Computed values

Calculations on wurtzite ZnO with Mg on 58.3% of the cation sites (stress-free, one quasi-random Mg28Zn20O48 cell, single domain) with PBEsol (remark: not checked against measurements) yield a second-order elastic constant C11 of 194 GPa, a second-order elastic constant C12 of 109 GPa, a second-order elastic constant C13 of 98 GPa, a second-order elastic constant C33 of 166 GPa and a second-order elastic constant C44 of 45 GPa. With LDA, we obtain for wurtzite AlN with Zn on 16.7% of the cation sites and Ta on 8.33% of the cation sites (stress-free, one quasi-random Al36Zn8Ta4N48 cell, single domain) (remark: not checked against measurements) a second-order elastic constant C11 of 343 GPa, a second-order elastic constant C12 of 143 GPa, a second-order elastic constant C13 of 119 GPa, a second-order elastic constant C33 of 314 GPa and a second-order elastic constant C44 of 94 GPa.